First-principles data

ordered Ba0.5Sr0.5MnO3 (P63/mmc) / SevenNet-l3i5 (machine-learned potential) (remark: not the ground state; doubtful: the cell and its end members may not have kept one structure) / alloy formation enthalpy from the P63/mmc parent compounds SrMnO3 and BaMnO3 17.14 meV/atom